Simulation summary

compound; symmetry; system; functional; ΔE vs. the undeformed cell [meV per atom]; half-trace of the in-plane stress tensor (compression negative) [GPa]
trigonal Ti₆N; P3̄1m; ε_biax = +1.5% in the (0001) plane; GFN1-xTB (tight binding); 6.185; 3.971
In4Sb3Bi; P-43m; +1.5% biaxial strain in the (001) plane; r²SCAN; 2.511; 0.783